Formula  Space group  System  Method  Lattice constant a [Å]  Lattice constant b [Å]  Lattice constant c [Å]  Density [g/cm³]  Mean distance to the nearest neighbour [Å]  Shortest distance from Pb to its first shell of neighbours [Å]
BaPb$_{2}$Zr$_{3}$O$_{9}$  #38  +1% [100] uniaxial strain  DFT-PBEsol  12.57  5.867  5.954  7.333  2.145  2.355